amorphous indium-zinc oxide (1:3 In:Zn), O atom (bonded to 2 In and 2 Zn; 2.92 Å from the defect) at an O vacancy holding one H (charge +1; as H on metal; the missing O was bonded to 4 Zn; nearest metals Zn at 1.9 Å, Zn at 2.0 Å, Zn at 2.0 Å, Zn at 3.0 Å and Zn at 3.5 Å) | HSE06 on r2SCAN geometries (remark: such values missed their lab check; a learned potential made the glass; the sign means little, as η is near 1) | ¹⁷O quadrupole coupling constant (C_Q) 2.37 MHz
a 5-atom Re cluster on monolayer MoTe2, lowest form found, unreacted with the surface | rev-vdW-DF2 (remark: the same calculation in r2SCAN+rVV10 missed its lab check; rests on an intact structure that is metastable against reacting with the surface) | per-atom energy with the bulk metal as zero 3.40 eV | mean adsorption energy per atom relative to free atoms (positive = exothermic) 4.68 eV | binding energy relative to separate adsorbed clusters of 3 and 2 atoms (positive if bound) 5.41 eV
diamond cubic Si, substitutional Bi paired with substitutional Pt (Bi_Si–Pt_Si), net magnetization 0 μB (q = +1), 1 μB (q = 0) | HSE06 + one-dimensional multiphonon theory (remark: the spin is unsure; the carrier changes its orbital on the way; from an extrapolated curve; such values missed their lab check badly, and real capture can be far faster) | hole-capture cross section of the 0 charge state at room temperature, direct multiphonon process 4.8e-14 cm² | hole-capture cross section of the 0 charge state at 150 K, direct multiphonon process 4.3e-14 cm² | hole-capture cross section of the 0 charge state at 450 K, direct multiphonon process 4e-14 cm² | C_p (300 K, direct multiphonon capture, defect charge q = 0 before capture) 7.4e-07 cm³/s | activation energy of the hole capture cross section near 300 K for charge state 0 -0.01 eV
Ti migration along a Σ3 [1-10](111) symmetric tilt boundary of bcc-W | RPBE (remark: the same calculation in r2SCAN missed its lab check) | relative stability of substitutional Ti (energy above the lowest-energy Ti state there) 0.00 eV | relative energy of the substitutional Ti–vacancy pair on W sites, referenced to the most stable Ti state there 1.26 eV | energy penalty for Ti as an interstitial or interstitialcy relative to its most stable state there 0.93 eV
amorphous Ga2O3 (a-Ga2O3), Ga atom (neighbours O at 1.89, 1.93, 1.96 and 2.01 Å; H at 1.66 Å; nearest metal Ga at 2.68 Å; 1.66 Å from the defect) at interstitial H (charge -1; as H on metal; nearest metals Ga at 1.7 Å, Ga at 1.9 Å, Ga at 2.8 Å, Ga at 3.2 Å and Ga at 3.3 Å) | LAK ΔSCF on r2SCAN geometries (remark: not checked against measurements; a learned potential made the glass; usually not the lowest form at this charge; without the cell's charged background, about 0.2 eV higher per unit of positive charge) | gallium 2p core-level binding energy minus its mean value in the film without defects -0.49 eV
the gas-phase dissociation PMe2(NiPr2) → PMe(NiPr2) + CH3 | r2SCAN-D4//ωB97X-D3(BJ) (remark: not checked against measurements) | bond cleavage energy at 0 K 2.71 eV
a single Co adatom at a B step (with a triangular microfacet) of Au(111) | transition-state theory on r2SCAN+rVV10 (remark: this method missed its lab check on barriers) | hopping rate per path for step descent at 25 °C 53000 s⁻¹ | hopping rate per path for step descent at 100 °C 1.9e+06 s⁻¹ | hopping rate per path for step descent at 250 °C 1.2e+08 s⁻¹ | hopping rate per path for step descent at 400 °C 1.1e+09 s⁻¹
monoclinic (P21/c) HfO2 with Al on 6.25% of the cation sites, Gd on 6.25% of the cation sites and compensating vacancies on 3.12% of the O sites, stress-free, one quasi-random Hf28Al2Gd2O62 cell | DFT-PBEsol (remark: not checked against measurements; the polar phase is strongly distorted) | total energy relative to the ferroelectric orthorhombic phase (Pca21) -41.0 meV per formula unit
the gas-phase protolysis ReCl5 + N2H4 → Re(NH2NH)Cl4 + HCl | ωB97X-D3(BJ) | r(Re–N) for the bond formed in the first product 1.85 angstrom | Mayer bond order (MBO) of the newly formed Re–N bond in the first product 1.52 | Hirshfeld partial charge on the Re atom of the first product 0.47 e | length of the newly formed H–Cl bond in the second product 1.28 angstrom | Mayer bond order of the second product's new hydrogen–chlorine bond 0.99
clean Al(111) surface, surface Al atom (bonded to 7 Al, and to C of the adsorbate; 0.4 Å above the adsorbate-free surface's top heavy atom; one of 2 alike) beside intact adsorbed C2H4, θ = 0.91 nm⁻² | RPBE ΔSCF on r2SCAN+rVV10 geometries (remark: its lab check passed, but had no case like this) | E_B(Al 2p3/2) (E_F = 0, calibrated to one experimental line) 72.52 eV | XPS chemical shift of Al 2p3/2 from the substrate component -0.13 eV
α-Al2O3, Ca atom occupying an Al lattice site paired with a F atom occupying an O lattice site (Ca_Al–F_O), charge +2, spin 1, about C1 symmetry, nucleus: Al with 6 O at 1.80 to 2.13 Å, 6.47 Å from the atom with the most spin | PBEsol on HSE06 geometries | e²qQ/h of ²⁷Al -6.76 MHz | Voronoi spin population of the atom -0.002 electrons
amorphous gallium-zinc oxide (2:1 Ga:Zn), O atom (bonded to 2 Ga and 1 Zn at 1.81 to 1.98 Å), sample 4, generated by quenching, no defect introduced | DFT (r2SCAN) (remark: such values missed their lab check; a learned potential made the glass) | ¹⁷O quadrupole coupling constant (C_Q) 5.11 MHz | EFG asymmetry parameter η 0.19
Ru45W30C25 (amorphous), liquid-quenched | DFT-PBEsol (remark: some light atoms bonded to each other; a learned potential made the glass) | d_min(C–C) 1.47 angstrom | d_min(C–W) 2.00 angstrom | d_min(C–Ru) 1.92 angstrom | d_min(W–W) 2.58 angstrom | d_min(W–Ru) 2.27 angstrom | d_min(Ru–Ru) 2.42 angstrom
perovskite BaTiO3 with 4 Sr for Ba and 4 Hf for Ti in 8 formula units, one quasi-random cell, stress-free, space group P1 | DD-PBE0 on r2SCAN+rVV10 geometries (remark: not checked against measurements) | computed VBM–CBM gap 4.41 eV
(100) surface of Si0.5Ge0.5 whose dimers each carry OH on silicon and H on germanium, on alternate sides of the row, etch step (*GeH)(*Si)2Si(OH) + HF(g) + HF(g) → (*GeH)(*Si)SiF(OH) + *SiH + HF(g) (HF breaking the Si-Si back bond, with a second HF as the proton's relay), target Si bound before the step to O at 1.66 Å, Ge at 2.47 Å and two Si neighbours at 2.35 and 2.36 Å, 2.35 Å bond severed, in-plane cell area 1.22 nm² | HSE06-D3(BJ)//r2SCAN+rVV10 (remark: not checked against measurements; a better way to the gas may need less; one random arrangement of the alloy) | desorption energy E_des of the volatile product 0.48 eV
amorphous In-Ga oxide (In:Ga = 3:1), random atom, defect-free | r2SCAN ΔSCF (remark: not checked against measurements; a learned potential made the glass) | site-averaged O 1s CLS (64 sites, site BE minus mean O BE in the defect-free film) 0.11 eV | E_b(O 1s, lowest of 64 sites) − E_b(O 1s, defect-free film mean) -0.73 eV | O 1s BE shift vs. the defect-free film's O mean (highest of 64 sites) 1.00 eV | O 1s binding energy shift scatter (1σ, 64 sites) 0.37 eV | O 1s core-level shift (CLS) from the mean O 1s binding energy of the defect-free film, averaged over the 12 sites with 2 In and 1 Ga nearest neighbours 0.16 eV | O 1s core-level shift (CLS) from the mean O 1s binding energy of the defect-free film, averaged over the 6 sites with 2 In and 2 Ga nearest neighbours 0.33 eV
reaction TiCpCl3* → TiCpCl2* + Cl* on Al-terminated Al3Ti(110) precovered with 2.9 CH3CH(CH2)CH3 per nm², A = 1.4 nm² | harmonic transition-state theory on optB88-vdW//rev-vdW-DF2 (remark: the same calculation in rev-vdW-DF2 missed its lab check on clean surfaces' barriers; the program warned about an electronic state; the layer rearranges into a higher form than its reference, and a lower one may exist; the search may have missed a lower arrangement of the layer; may be too fast, as any rise to the separated fragments isn't counted) | base-10 logarithm of the forward reaction rate constant in s⁻¹ at 200 °C 5.9 | base-10 logarithm of the forward reaction rate constant in s⁻¹ at 300 °C 6.8 | base-10 logarithm of the forward reaction rate constant in s⁻¹ at 400 °C 7.5
an O vacancy near the interface of amorphous La2O3 on amorphous SiO2, 4.9 Å into the amorphous La2O3 from interface 2, at a site bonded to 4 La | HISS (remark: one site in one model; shallow levels aren't counted; the defect moves or rebonds away from this site; a lower structure may be missing) | stable charge state at the a-La2O3 VBM 2 e | most stable charge state when E_F lies at the CBM of a-La2O3 0.00 e
cubic GaP, Mg atom occupying a Ga lattice site paired with a P monovacancy (Mg_Ga–V_P), charge +2, atom: P with 3 Ga at 2.32 to 2.36 Å and 1 Mg at 2.41 Å, 2.4 Å from the defect | HSE06 ΔSCF on r2SCAN geometries (remark: such values missed their lab check, which had only other elements; one k-point can split like atoms by about 0.3 eV) | P 2p core-level shift relative to the perfect crystal 0.01 eV
Pd2Si (P-62m), B bound to the Pd vacancy, most stable Pd vacancy site, B with 2 Si and 4 Pd neighbors | RPBE on rescaled r2SCAN geometries (remark: not checked against measurements; a site further from the vacancy may bind it more) | binding energy of interstitial boron to the vacancy excluding ZPE (positive for attraction) -0.06 eV | trapping energy of interstitial boron at the vacancy (positive if trapping is favourable, including r2SCAN zero-point energy) -0.06 eV
H interstitial near the o-HfO2(100)/a-SiO2 interface, 1.5 Å into the amorphous SiO2 from interface 2, bonded to 1 O at charge +1, bonded to 1 Hf + 1 Si at charge -1, Fermi level at the VBM of orthorhombic HfO2, against H2 molecules | HISS (remark: one site in one model; not checked against measurements) | formation energy of the +1 charge state -4.97 eV
reaction 2 Cu(hfac)(cod)(g) → Cu(s) + Cu(hfac)2(g) + 2 cod(g), cod: 1,5-cyclooctadiene, hfac: hexafluoroacetylacetonate | ωB97M-V with measured sublimation enthalpies (remark: this method missed its lab check) | enthalpy of reaction at 298 K 0.76 eV
low quartz (SiO2), As atom occupying a Si lattice site paired with a Zr atom occupying a Si lattice site (As_Si–Zr_Si), net magnetization 0 μB (q = +1), 1 μB (q = 0) | HISS (remark: one charge is never the lowest (negative U); this method missed its lab check) | (1+/0) thermodynamic transition level above the valence band edge 5.19 eV | (1+/0) thermodynamic transition level below the conduction band edge 3.78 eV
interstitial H near the interface of Al2O3 on In-terminated InAs(001), 0.1 Å into the amorphous Al2O3 from interface 2, the lower cation-terminated (001) face of InAs against Al2O3, bonded to 1 O at charge +1, bonded to 1 O at charge -1, Fermi level at the VBM of InAs, against H2 molecules | hybrid DFT (HSE06) (remark: one site in one model; includes a wider rearrangement of the stack; an unsure charge correction; not checked against measurements) | formation energy of the +1 charge state -1.49 eV
the sublimation Al2(C4H11OSi)2(CH2SiMe3)4(s) → Al2(C4H11OSi)2(CH2SiMe3)4(g) (C4H11OSi has SMILES C[Si](C)(C)C[O-], CH2SiMe3 has SMILES C[Si](C)(C)[CH2-]), molecular crystal, space group P-1, 2 formula units per primitive cell, hypothetical packing copied from the Ga analogue | r2SCAN-D4//rev-vdW-DF2 (remark: the same calculation in rev-vdW-DF2 missed its lab check on differences between like compounds) | magnitude of the static lattice energy (vibrations neglected) 143.8 kJ mol⁻¹ | molar sublimation enthalpy Δ_subH_m(298 K) 140.4 kJ mol⁻¹ | static sublimation energy (D4 dispersion term only) 112.2 kJ mol⁻¹
4H-SiC, Si monovacancy paired with F in an interstitial position (V_Si–F_i), 4H polytype, charge -3, Cs symmetry, local vibrational mode: the only one, mainly a stretch of C-F | HSE06 at r2SCAN's lattice (remark: may lie within the host's longitudinal optical band) | harmonic vibrational wavenumber 1072 cm⁻¹
β-Si3N4(0001) with 6.0 NH2 and 6.0 NH per nm², etch step (*N)TiF3 + HCl(g) → *NH + TiClF3(g) (HCl breaking the last Ti-N back bond; once the site has reacted with 2 HF; Ti in place of the reacting Si atom; the site also has a dative bond to *NH; the site also has a dative bond to *NH2), 1.50 nm² cell | r2SCAN+rVV10 (remark: the reference surface relaxed to a lower form) | product N-H bond length (new bond) 1.01 angstrom
gas-phase dissociative electron attachment e⁻ + MnEt(CO)4 → MnEt(CO)3⁻ + CO | PBE0-D3(BJ)//ωB97X-D3(BJ) (remark: not checked against measurements; the double hybrid and the other functionals disagree) | thermochemical reaction threshold ΔE(0 K) -0.08 eV
amorphous 1:1:2 indium-gallium-zinc oxide, O atom (neighbours Ga at 1.87 Å (which has 4 O), Zn at 1.90 Å (3 O), Zn at 2.00 Å (4 O), Zn at 2.38 Å (4 O)), quenched structure 5, no defects, broadening of 1 eV, energy axis shifted so the ZnO peak matches experiment | r2SCAN with half a core hole (remark: such values missed their lab check; a learned potential made the glass) | O K-edge XANES onset energy at σ = 0.25 Mb 532.76 eV | center of gravity of the O K-edge absorption from 528 to 548 eV 538.77 eV | oxygen K-edge absorption peak energy (1st of 2 peaks) 536.7 eV | photon energy of O K-edge absorption peak 2 of 2 545.8 eV
adsorbate-free NiAl(110), ordered monolayer of the phosphonic acid C4H11O3P (R-PO(OH)2 → RPO3* + H2, R = butyl), molecular coverage 4.33 nm⁻², 1 per periodic cell | BEEF-vdW on rev-vdW-DF2 geometries (remark: not checked against measurements) | reaction energy per molecule relative to the uncoated surface and gas-phase molecules (negative = favorable) -2.05 eV | work function of the bare surface 4.93 eV
amorphous silicon oxycarbide with 9% C and no H (modelled as Si42C10O64), reaction Si-C + HCl → Si-Cl + H-C of one molecule with one Si-C bond, at one 1.89 Å bond picked as typical, with the attacked Si bonded to 2 O and 2 C, and the leaving C to 4 Si at angles of 84°, 103° and 112° to the bond | transition-state theory on r2SCAN+rVV10 (remark: not checked against measurements; the glass is a bond-switching model; other bonds change too; rough, as the saddle's unstable mode wasn't resolved; no tunnelling or back reaction) | decadic logarithm of the kinetic prefactor in s⁻¹ with the zero-point vibrational term at 900 °C 12.9
dissociation step *SiCl2CH2CHCH2 → *CH2CHCH2 + *SiCl2 on the (110) facet of CoSi2 terminated by both Co and Si | harmonic transition-state theory on RPBE//rev-vdW-DF2 | base-10 logarithm of the forward reaction rate constant in s⁻¹ at 200 °C 1.3 | base-10 logarithm of the forward reaction rate constant in s⁻¹ at 300 °C 3.3 | base-10 logarithm of the forward reaction rate constant in s⁻¹ at 400 °C 4.7 | log10 of the reverse reaction rate per site in s⁻¹ at unit coverages and 300 °C 6.5